Computed values

Ba2LaNbO6 (space group C2/m) (-3% biaxial strain in the (100) plane) was studied in PET-OMAD-S+D3(BJ) (machine-learned potential), where its E_strained − E_unstrained equals 21.78 meV atom⁻¹ and its direction-averaged in-plane stress σ_ip (positive for tension) equals -7.538 GPa.

Within PBEsol, NaZnP (space group P4/nmm, #129) (+3% strain applied along the [001] axis) is found to have an atomic volume of 18.7 Å3/atom.

Within PBE+U, LiTl₂FeF₆ (space group Fm3̄m, #225) is found to have a formation energy per atom of -2.54 eV/atom.

HgGaTe2 (space group R-3m) was studied in r2SCAN (remark: doubtful: it includes the strain energy of another functional's geometry), where its formation energy per atom equals -0.16 eV/atom.